| Crystal | Symmetry | Method | Result |
|---|---|---|---|
| Li4CrF7 | F-43m | r²SCAN+U | electron DOS mass m_de 2.9 mₑ; effective density of states at the conduction band edge at 300 K 1.3e+20 per cm³; ΔE to next CB (same spin) 0.30 eV; separation between the spin-up and spin-down conduction band minima 1.21 eV; effective mass (holes) 17 mₑ; effective hole mass for density of states calculations 24 mₑ |
| rhombohedral Rb₂MnZr₃O₈ | R3m | r²SCAN+U | electron DOS mass m_de 4.1 mₑ; effective density of states at the conduction band edge at 300 K 2.1e+20 per cm³; ΔE to next CB (same spin) 0.00 eV; effective mass (holes) 5.9 mₑ; effective hole mass for density of states calculations 9.5 mₑ; effective density of states in the valence band at 300 K 7.3e+20 per cm³ |
| orthorhombic AgTaO₃ | Pnma | r2SCAN | electron DOS mass m_de 1.5 mₑ; effective density of states at the conduction band edge at 300 K 4.8e+19 per cm³; CB1–CB2 separation 0.00 eV; effective mass (holes) 4.3 mₑ; effective hole mass for density of states calculations 15 mₑ; effective density of states in the valence band at 300 K 1.4e+21 per cm³ |
| monoclinic Cs₂TcBr₄Cl₂ | C2/m | r²SCAN+rVV10 | electron DOS mass m_de 13 mₑ; effective density of states at the conduction band edge at 300 K 1.2e+21 per cm³; ΔE to next CB (same spin) 0.01 eV; effective mass (holes) 5.3 mₑ; effective hole mass for density of states calculations 6.0 mₑ; effective density of states in the valence band at 300 K 3.7e+20 per cm³ |
| monoclinic AgPuO(PO₄) | C2/c | r2SCAN | electron DOS mass m_de 10 mₑ; effective density of states at the conduction band edge at 300 K 8.1e+20 per cm³; ΔE to next CB (same spin) 0.20 eV; separation between the spin-up and spin-down conduction band minima 1.30 eV; effective mass (holes) 5.5 mₑ; effective hole mass for density of states calculations 9.8 mₑ |
| orthorhombic TlZnVF₆ | Imma | r²SCAN+U | electron DOS mass m_de 20 mₑ; effective density of states at the conduction band edge at 300 K 2.3e+21 per cm³; ΔE to next CB (same spin) 0.99 eV; effective hole mass for density of states calculations 24 mₑ; effective density of states in the valence band at 300 K 2.9e+21 per cm³; spacing between the uppermost valence band and the next one of like spin 0.02 eV |
| monoclinic RbHfSe₃ | C2/m | r²SCAN+rVV10 | electron DOS mass m_de 4.4 mₑ; effective density of states at the conduction band edge at 300 K 2.3e+20 per cm³; CB1–CB2 separation 0.40 eV; effective mass (holes) 0.63 mₑ; effective hole mass for density of states calculations 1.5 mₑ; effective density of states in the valence band at 300 K 4.4e+19 per cm³ |
| tetragonal TlHBr₂ | I4/mcm | r²SCAN+rVV10 | electron DOS mass m_de 0.30 mₑ; effective density of states at the conduction band edge at 300 K 4.2e+18 per cm³; CB1–CB2 separation 1.75 eV; effective mass (holes) 0.59 mₑ; effective hole mass for density of states calculations 0.57 mₑ; effective density of states in the valence band at 300 K 1.1e+19 per cm³ |
| trigonal MgScInBr₆ | P312 | r²SCAN+rVV10 | electron DOS mass m_de 6.8 mₑ; effective density of states at the conduction band edge at 300 K 4.5e+20 per cm³; CB1–CB2 separation 0.01 eV; effective mass (holes) 0.74 mₑ; effective hole mass for density of states calculations 0.73 mₑ; effective density of states in the valence band at 300 K 1.6e+19 per cm³ |
| rhombohedral Li₂PbHgBr₆ | R3 | r²SCAN+rVV10 | electron DOS mass m_de 5.8 mₑ; effective density of states at the conduction band edge at 300 K 3.5e+20 per cm³; CB1–CB2 separation 1.76 eV; effective mass (holes) 2.1 mₑ; effective hole mass for density of states calculations 7.5 mₑ; effective density of states in the valence band at 300 K 5.1e+20 per cm³ |
| cubic Ba₂CuTaO₆ | Fm3̄m | r2SCAN | electron DOS mass m_de 8.2 mₑ; effective density of states at the conduction band edge at 300 K 5.9e+20 per cm³; ΔE to next CB (same spin) 0.01 eV; effective mass (holes) 1.5 mₑ; effective hole mass for density of states calculations 4.1 mₑ; effective density of states in the valence band at 300 K 2.1e+20 per cm³ |
| hexagonal NH₄In(C₂O₄)₂·2H₂O | P6₂22 | r²SCAN+rVV10 | electron DOS mass m_de 8.1 mₑ; effective density of states at the conduction band edge at 300 K 5.8e+20 per cm³; CB1–CB2 separation 0.00 eV; effective mass (holes) 17 mₑ; effective hole mass for density of states calculations 14 mₑ; effective density of states in the valence band at 300 K 1.3e+21 per cm³ |
| rhombohedral RbLi₂BiCl₆ | R3̄ | r²SCAN+rVV10 | electron DOS mass m_de 1.6 mₑ; effective density of states at the conduction band edge at 300 K 4.8e+19 per cm³; CB1–CB2 separation 0.61 eV; effective mass (holes) 4.2 mₑ; effective hole mass for density of states calculations 12 mₑ; effective density of states in the valence band at 300 K 1e+21 per cm³ |
| C15H14Cl2 | P-1 | r²SCAN+rVV10 | electron DOS mass m_de 6.6 mₑ; effective density of states at the conduction band edge at 300 K 4.2e+20 per cm³; CB1–CB2 separation 0.01 eV; effective mass (holes) 13 mₑ; effective hole mass for density of states calculations 14 mₑ; effective density of states in the valence band at 300 K 1.3e+21 per cm³ |
| monoclinic RbTaO₃ | - | r2SCAN | electron DOS mass m_de 4.7 mₑ; effective density of states at the conduction band edge at 300 K 2.5e+20 per cm³; CB1–CB2 separation 0.46 eV; effective mass (holes) 11 mₑ; effective hole mass for density of states calculations 13 mₑ; effective density of states in the valence band at 300 K 1.2e+21 per cm³ |
| SrIn4Se7 | Pmn21 | r²SCAN+rVV10 | electron DOS mass m_de 0.20 mₑ; effective density of states at the conduction band edge at 300 K 2.2e+18 per cm³; CB1–CB2 separation 0.45 eV; effective mass (holes) 1.3 mₑ; effective hole mass for density of states calculations 2.2 mₑ; effective density of states in the valence band at 300 K 8.1e+19 per cm³ |